compound & system & functional & remark & result \\
\hline
a-InGaZnO4 obtained at a quenching rate of 270 K ps⁻¹ & O atom (neighbours Ga at 1.99 Å (which has 5 O), In at 2.07 Å (5 O), In at 2.07 Å (4 O); 3.12 Å from the defect) at an O vacancy holding one H (charge +1; as H on metal; the missing O was bonded to 2 In, 1 Ga and 1 Zn; nearest metals In at 2.0 Å, Zn at 2.2 Å, In at 2.8 Å, Ga at 3.3 Å and Ga at 3.5 Å) & HSE06 on r2SCAN geometries & such values missed their lab check; a learned potential made the glass; includes a lasting rearrangement of the glass & oxygen-17 quadrupolar coupling C_Q 5.66 MHz; asymmetry parameter of the nuclear quadrupole interaction 0.44 \\
cyclo[C(C(C)(CH2))CH(O)CHC(C)CHCH]* + O* → cyclo[C(C(C)(CH2))CH(O)CC(C)CHCH]* + OH* on Ru(0001) & - & harmonic transition-state theory on r2SCAN+rVV10//rev-vdW-DF2 & the same calculation in rev-vdW-DF2 missed its lab check on barriers & base-10 logarithm of the per-site forward rate constant in s⁻¹ at 200 °C and unit coverages -10.3; base-10 logarithm of the per-site forward rate constant in s⁻¹ at 300 °C and unit coverages -6.1; base-10 logarithm of the per-site forward rate constant in s⁻¹ at 400 °C and unit coverages -3.1; log10 of the reverse rate coefficient in s⁻¹ per surface site at 300 °C, for unit coverages of the reacting species 7.4 \\
atomic O overlayer on Ni-terminated δ-Ni2Si(100), with axes b < a < c & 1.05 nm² cell & RPBE//rev-vdW-DF2 & not checked against measurements; the surface itself rearranges; at best metastable in rev-vdW-DF2; may be far too high, as forms that rebuild the surface were set aside & adlayer formation energy per adsorbate at 11.5/nm², with gas-phase O2 as the reference state -2.00 eV; adlayer formation energy per adsorbate at 15.3/nm², with gas-phase O2 as the reference state -1.81 eV \\
Ir growth on Ir(211) by thermal ALD with alternating pulses of Ir(Cp)(COD) and NH3 & doses: 10 Pa for 2 s then 100 Pa for 10 s, with 5 s purges, cod: 1,5-cyclooctadiene & a mean-field microkinetic model on rev-vdW-DF2 (worse than guessing on published processes) & this model missed its lab check; every site acts as a step edge in the model; the model has no sink for the precursor's carbon, so any that stays limits growth; self-limited growth & net Ir atom uptake per ALD cycle at 400 °C 1.4 atoms/nm² \\
a free-standing (-111) film of 5 cation layers cut from monoclinic (P21/c) HfO2 & with 4 × (O added as a peroxide) on each face per 44 Å² cell & r2SCAN+rVV10 & not checked against measurements & surface stress fxx (x along the 6.69 Å cell edge, tensile > 0) -1.57 N/m; transverse surface stress (90° to the 6.69 Å cell axis, tensile > 0) -2.29 N/m; shear surface stress abs(f12) (axis 1 along the 6.69 Å lattice vector) 0.15 N/m \\
W(CH3)4 adsorbed on the Si-terminated (112) surface of tetragonal WSi2 & - & rev-vdW-DF2 & this method missed its lab check; some starts fell apart, so it may be short-lived & formation energy with W(s), CH4(g) and H2(g) as reference states 3.33 eV \\
the gas-phase ion-pair formation e⁻ + Ir(acac)(chd) → Ir(acac)⁻ + chd⁺ + e⁻ & acac: acetylacetonato, chd: 1,3-cyclohexadiene & r2SCAN-D4//ωB97X-D3(BJ) & not checked against measurements; a ground state's spin is unsure & 0 K thermochemical limit for the reaction 11.36 eV \\
the reaction MoCl5* → MoCl4* + Cl* on Si-terminated hexagonal MoSi2(10-11) & - & RPBE//rev-vdW-DF2 & the surface itself rearranges; it probably has a faster way to split & ETS − EIS, with the adsorbed reactant as initial state 0.22 eV; TS energy vs. gas-phase reactant -0.92 eV \\
pseudomorphic Rh film on the bare TiN(100) surface & 3 monolayers & r2SCAN+rVV10 & - & electron work function 4.39 eV; shortest bond from the contact layer to a substrate N atom 2.02 angstrom; net atomic charge from Bader analysis, per first-layer atom -0.21 e; surface-layer spin moment per atom, magnitude, from Hirshfeld analysis 1.54 Bohr magnetons; top-layer εd relative to EF -1.83 eV \\
an isolated pair of neutral As and Cs atoms & lowest electronic state found, positive if the Cs end is positive & scalar-relativistic r2SCAN & - & dipole moment at a separation of 2.2 Å 6.42 D; dipole moment at a separation of 2.4 Å 7.14 D; dipole moment at a separation of 2.6 Å 7.44 D; dipole moment at a separation of 2.8 Å 8.51 D \\
gaseous Li2(diglyme)(hfac)2(H2O) & from the crystal with space group P-1, 2 formula units per primitive cell, an ordered model of a disordered crystal & rev-vdW-DF2 & - & permanent dipole moment 8.86 D; average Li-O bond distance 2.038 angstrom \\
AlH(N(CH3)2)2 adsorbed on Al/Sc-terminated Al3Sc(111) & - & detailed balance with unit sticking on r2SCAN+rVV10//rev-vdW-DF2 & the same calculation in rev-vdW-DF2 missed its lab check on binding energies & log10(k_des/s⁻¹) at 200 °C -4.7; log10(k_des/s⁻¹) at 300 °C -0.8; log10(k_des/s⁻¹) at 400 °C 2.0 \\